the product complex of the gas-phase ligand exchange V(N(CH3)2)4 + AlH3 → VH(N(CH3)2)3 + AlH2(N(CH3)2) (doublet state) was studied in PBE0-D3(BJ)//ωB97X-D3(BJ) (remark: not checked against measurements), where its 298 K enthalpy referenced to the isolated reactants equals -134.6 kJ/mol.
Within ωB97M-V//ωB97X-D3(BJ), the pre-reaction complex of the gas-phase ligand exchange Pt(CH2CHCH2)2 + Si2H6 → PtH(CH2CHCH2) + CH2CHCH2SiH2SiH3 (2S+1 = 1) (remark: not checked against measurements) is found to have a 298 K enthalpy referenced to the isolated reactants of -46.1 kJ/mol.
Within ωB97M-V//ωB97X-D3(BJ), the product complex of the vapor-phase ligand redistribution RuHCl3 + BH3 → RuH2Cl2 + BH2Cl (2S+1 = 1) (remark: not checked against measurements; a ground state's spin is unsure) is found to have a 298 K enthalpy referenced to the isolated reactants of -144.1 kJ/mol.
the pre-reaction complex of the gas-phase protolysis NbBr5 + (CH3)2NNH2 → Nb(CH3N(CH3)NH)Br4 + HBr (2S+1 = 1) was studied in PW6B95-D3(BJ)//ωB97X-D3(BJ) (remark: not checked against measurements), where its 298 K enthalpy referenced to the isolated reactants equals -102.2 kJ/mol.
the reactant complex of the gas-phase protolysis Si(CH3)3(N(CH3)2) + CH3CH2OH → Si(CH3)3(OCH2CH3) + HN(CH3)2 (2S+1 = 1) was studied in PW6B95-D3(BJ)//ωB97X-D3(BJ) (remark: not checked against measurements), where its 298 K enthalpy referenced to the isolated reactants equals -25.8 kJ/mol.
the reactant complex of the gas-phase reaction MoH2Cp2 + Si(NH2)(OSiH3)3 → MoH(NHSi(OSiH3)3)Cp2 + H2 (singlet; second reactant: a molecular model of an amino group on oxide; surface modeled: silicon oxynitride) was studied in PBE0-D3(BJ)//ωB97X-D3(BJ) (remark: not checked against measurements), where its 298 K enthalpy referenced to the isolated reactants equals -39.7 kJ/mol.
the product complex of the vapor-phase ligand redistribution Al(CH3)2Cl + TiCl4 → Al(CH3)Cl2 + Ti(CH3)Cl3 (2S+1 = 1) was studied in ωB97M-V//ωB97X-D3(BJ) (remark: not checked against measurements), where its 298 K enthalpy referenced to the isolated reactants equals -74.7 kJ/mol.
Within r2SCAN-D4//ωB97X-D3(BJ), the product complex of the gas-phase silylation Cu(hfac)(cod) + SiH4 → Cu(SiH3)(cod) + Hhfac (singlet; Hhfac: hexafluoroacetylacetone (enol), cod: 1,5-cyclooctadiene, hfac: hexafluoroacetylacetonate) (remark: not checked against measurements) is found to have a 298 K enthalpy referenced to the isolated reactants of 81.3 kJ/mol.
the pre-reaction complex of the gas-phase protolysis Sc(CH3O)2Br + CH3OH → Sc(CH3O)3 + HBr (2S+1 = 1) was studied in PW6B95-D3(BJ)//ωB97X-D3(BJ) (remark: not checked against measurements), where its 298 K enthalpy referenced to the isolated reactants equals -104.4 kJ/mol.
the reactant-side complex along the gas-phase abstraction path from W(CH3)6 + NH2 to W(CH2)(CH3)5 + NH3 (doublet state) was studied in PBE0-D3(BJ)//ωB97X-D3(BJ) (remark: not checked against measurements), where its 298 K enthalpy referenced to the isolated reactants equals -72.2 kJ/mol.
the reactant complex of the gas-phase protolysis Pt(CH3)2CpCl + HCl → Pt(CH3)CpCl2 + CH4 (2S+1 = 1) was studied in r2SCAN-D4//ωB97X-D3(BJ) (remark: not checked against measurements), where its 298 K enthalpy referenced to the isolated reactants equals -34.3 kJ/mol.
an intermediate complex in the ligand exchange NbHCl4 + BH3 → NbH2Cl3 + BH2Cl in the gas phase (singlet state, old and new bonds both present) was studied in r2SCAN-D4//ωB97X-D3(BJ) (remark: not checked against measurements), where its 298 K enthalpy referenced to the isolated reactants equals -78.8 kJ/mol.
Within PW6B95-D3(BJ)//ωB97X-D3(BJ), the reactant complex (RC) for the addition reaction MoO2Br2 + HCOOH → MoO(HCOO)(OH)Br2 in the gas phase (2S+1 = 1) (remark: not checked against measurements) is found to have a 298 K enthalpy referenced to the isolated reactants of -42.8 kJ/mol.
Within r2SCAN-D4//ωB97X-D3(BJ), the pre-reaction complex of the gas-phase protolysis Mo(OH)3F3 + H2O → Mo(OH)4F2 + HF (2S+1 = 1) (remark: not checked against measurements) is found to have a 298 K enthalpy referenced to the isolated reactants of -49.0 kJ/mol.
the product complex of the gas-phase protolysis Mo((CH3)3CN)2(N(CH3)2)2 + HCOOH → Mo((CH3)3CN)2(N(CH3)2)(HCOO) + HN(CH3)2 (2S+1 = 1) was studied in ωB97M-V//ωB97X-D3(BJ) (remark: not checked against measurements), where its 298 K enthalpy referenced to the isolated reactants equals -99.9 kJ/mol.
Within ωB97M-V//ωB97X-D3(BJ) (ωB97X-V for some structures), an intermediate of the gas-phase ligand exchange Mo(N(CH3)2)4 + AlH3 → MoH(N(CH3)2)3 + AlH2(N(CH3)2) (singlet, with both the old and the new bonds) (remark: not checked against measurements) is found to have a 298 K enthalpy referenced to the isolated reactants of -173.8 kJ/mol.
Within ωB97M-V//ωB97X-D3(BJ), an intermediate of the gas-phase ligand exchange Cu(iPr-amd) + Al(N(CH3)2)3 → Cu(N(CH3)2) + Al(N(CH3)2)2(iPr-amd) (singlet, with both the old and the new bonds; iPr-amd: N,N'-diisopropylacetamidinate) (remark: not checked against measurements) is found to have a 298 K enthalpy referenced to the isolated reactants of -253.5 kJ/mol.
the product complex of the gas-phase protolysis Rh(EtCp)(chd) + CH3OH → Rh(CH3O)(chd) + EtCpH (singlet; EtCpH: 1-ethylcyclopentadiene, chd: 1,3-cyclohexadiene) was studied in r2SCAN-D4//ωB97X-D3(BJ) (remark: not checked against measurements), where its 298 K enthalpy referenced to the isolated reactants equals 66.4 kJ/mol.
the product complex of the vapor-phase ligand redistribution Mo(CH3)2F4 + Al(CH3)3 → Mo(CH3)3F3 + Al(CH3)2F (2S+1 = 1) was studied in PW6B95-D3(BJ)//ωB97X-D3(BJ) (remark: not checked against measurements), where its 298 K enthalpy referenced to the isolated reactants equals -208.6 kJ/mol.
Within ωB97M-V//ωB97X-D3(BJ), the product complex of the gas-phase ligand exchange SiH(CH3)2(N(CH3)2) + Al(CH3)3 → Si(CH3)3(N(CH3)2) + AlH(CH3)2 (2S+1 = 1) (remark: not checked against measurements) is found to have a 298 K enthalpy referenced to the isolated reactants of -115.0 kJ/mol.
Within PW6B95-D3(BJ)//ωB97X-D3(BJ) (ωB97X-V for some structures), the product complex of the gas-phase ligand exchange MoF5 + AlH(CH3)2 → MoHF4 + Al(CH3)2F (doublet) (remark: not checked against measurements) is found to have a 298 K enthalpy referenced to the isolated reactants of -228.6 kJ/mol.
Within ωB97M-V//ωB97X-D3(BJ), an intermediate species in the vapor-phase oxidative addition RuH2(PF3)3 + SiH2Cl2 → RuH3(SiHCl2)(PF3)3 (singlet state, old and new bonds both present) (remark: not checked against measurements) is found to have a 298 K enthalpy referenced to the isolated reactants of -136.6 kJ/mol.
the reactant complex of the gas-phase ligand exchange Ir(EtCp)(CO)2 + AlCl3 → IrCl(CO)2 + Al(EtCp)Cl2 (2S+1 = 1) was studied in PBE0-D3(BJ)//ωB97X-D3(BJ) (remark: not checked against measurements), where its 298 K enthalpy referenced to the isolated reactants equals -135.4 kJ/mol.
the pre-reaction complex of the gas-phase protolysis PtF6 + CH3OH → Pt(CH3O)F5 + HF (spin triplet) was studied in ωB97M-V//ωB97X-D3(BJ) (remark: not checked against measurements; strong spin-orbit coupling is left out), where its 298 K enthalpy referenced to the isolated reactants equals -166.1 kJ/mol.
the reactant complex of the gas-phase reaction MoO2(acac)2 + cyclo[NHSiH2NHSiH2] → MoO2(cyclo[NSiH2NHSiH2])(acac) + Hacac (singlet; second reactant: a molecular model of a silazane ring of two Si; surface modeled: silicon nitride; Hacac: acetylacetone (enol), acac: acetylacetonate) was studied in ωB97M-V//ωB97X-D3(BJ) (remark: not checked against measurements; a structure keeps a stray imaginary mode), where its 298 K enthalpy referenced to the isolated reactants equals -32.4 kJ/mol.
the product complex of the gas-phase protolysis Ta((CH3)3CN)(N(CH3)2)3 + HCOOH → Ta((CH3)3CN)(N(CH3)2)2(HCOO) + HN(CH3)2 (2S+1 = 1) was studied in PBE0-D3(BJ)//ωB97X-D3(BJ) (remark: not checked against measurements), where its 298 K enthalpy referenced to the isolated reactants equals -149.0 kJ/mol.
Within PBE0-D3(BJ)//ωB97X-D3(BJ), the product complex of the gas-phase ligand exchange ReF6 + Al(CH3)2Cl → ReClF5 + Al(CH3)2F (doublet) (remark: not checked against measurements; strong spin-orbit coupling is left out) is found to have a 298 K enthalpy referenced to the isolated reactants of -62.1 kJ/mol.
the pre-reaction complex of the gas-phase protolysis Rh(CH3O)Cl2 + CH3OH → Rh(CH3O)2Cl + HCl (2S+1 = 1) was studied in r2SCAN-D4//ωB97X-D3(BJ) (remark: not checked against measurements), where its 298 K enthalpy referenced to the isolated reactants equals -77.5 kJ/mol.
Within ωB97M-V//ωB97X-D3(BJ), the product complex of the vapor-phase ligand redistribution HfF4 + SiH2I2 → HfF3I + SiH2FI (2S+1 = 1) (remark: not checked against measurements) is found to have a 298 K enthalpy referenced to the isolated reactants of -53.4 kJ/mol.
an intermediate of the gas-phase ligand exchange Ni(Me-amd)2 + SiH2Cl2 → Ni(Me-amd)Cl + SiH2ClN(C(CH3)(NCH3))(CH3) (singlet, with both the old and the new bonds; Me-amd: N,N'-dimethylacetamidinate) was studied in r2SCAN-D4//ωB97X-D3(BJ) (remark: not checked against measurements; spin-contaminated), where its 298 K enthalpy referenced to the isolated reactants equals -61.4 kJ/mol.
the reactant complex of the gas-phase protolysis SnCl4 + (CH3)3CNH2 → Sn((CH3)3CNH)Cl3 + HCl (singlet) was studied in r2SCAN-D4//ωB97X-D3(BJ) (remark: not checked against measurements), where its 298 K enthalpy referenced to the isolated reactants equals -67.5 kJ/mol.
Within r2SCAN-D4//ωB97X-D3(BJ), the reactant complex of the gas-phase abstraction SiH(N(CH3)2)3 + OH → SiH(N(CH2)(CH3))(N(CH3)2)2 + H2O (doublet) (remark: not checked against measurements) is found to have a 298 K enthalpy referenced to the isolated reactants of -49.2 kJ/mol.